* AgCsF6Pb in P312, trigonal, Ga substituting for Pb, 25% Ga substitution: r²SCAN (remark: doubtful: two programs disagree under PBEsol) net spin moment of the cell 1 μB
* FeNb2 (100) in I4/mmm, tetragonal, 6.2 Å thick: r²SCAN mean distance to the nearest neighbour 2.606 Å, distance between the film's outermost nuclei 4.531 Å, shortest distance between two atoms 2.566 Å
* CsLaSTe (11-20) in R3m, rhombohedral, 4.5 Å thick: r²SCAN electron affinity 1.89 eV
* AgBi2CuIn2 (110) in F222, orthorhombic, 9.7 Å thick: PET-MAD-S 1.6 (machine-learned potential) surface energy 0.35 J/m2
* MgPt2Si2 (100) in C2/m, monoclinic, 9.9 Å thick: r²SCAN mean distance to the nearest neighbour 2.467 Å, distance between the film's outermost nuclei 8.045 Å, shortest distance between two atoms 2.335 Å
* InLaMgZn2 (100) in I-4m2, tetragonal, 4.4 Å thick: r2SCAN+D4+SOC work function 3.56 eV
* AgAuZr2 (110) in P4/mmm, tetragonal, 8.6 Å thick: HSEsol+SOC (remark: doubtful: it includes the strain energy of another functional's geometry) surface energy 1.57 J/m2
* Ni3Si4Ti2 in P21/c, monoclinic, Zr substituting for Ti, 1 of 8 replaced: r²SCAN substitution energy -0.33 eV
* Al4As3InSb2 (100) in C2, monoclinic, 14.1 Å thick: PET-OMat-S (machine-learned potential) surface energy 0.98 J/m2
* CoFe5Hf6 (001) in Immm, orthorhombic, 19.8 Å thick: r²SCAN (remark: doubtful) work function 4.51 eV
* NiPd3Si4 in Pm, monoclinic: r²SCAN lattice constant a 5.475 Å, lattice constant b 3.425 Å, lattice constant c 6.003 Å
* AlCe2Ru2, (010)-oriented slab, with a thickness of about 10 Å: BEEF-vdW work function 2.81 eV